In experiments on Si3N4 (amorphous), the electron affinity is 2.1 eV. Calculations on the (0001) surface plane of β-silicon nitride (d_slab = 5.9 Å) with PBEsol yield an electron affinity of 3.99 eV.
With PBE, we obtain for the (112̄0) surface plane of Ga₅PAs₄ (space group R3m) (d_slab = 6.0 Å) an electron affinity of 4.71 eV.
Calculations on the (112̄0) surface plane of ZnMgO₂ (space group R3̄m) (d_slab = 4.5 Å) with r2SCAN yield an electron affinity of 4.07 eV.
Calculations on a two-dimensional structure of GaInSe₂ (space group R3m) (2-layer slab) with r2SCAN (remark: doubtful) yield an electron affinity of 4.64 eV.
Calculations on the (112̄0) surface plane of AlGaNP (space group P3m1) (d_slab = 5.3 Å) with HSE06 yield an electron affinity of 3.95 eV.
With r2SCAN+D3(BJ), we obtain for the (110) surface plane of c-boron arsenide (d_slab = 20.4 Å) an electron affinity of 4.71 eV.
With PBEsol+D3, we obtain for a sheet of BiSbSeTe2 (space group R3m) (1 layer) (remark: doubtful) an electron affinity of 4.20 eV.
Calculations on the (112̄0) surface plane of ZnHgSSe (space group P3m1) (d_slab = 6.1 Å) with PBEsol yield an electron affinity of 4.31 eV.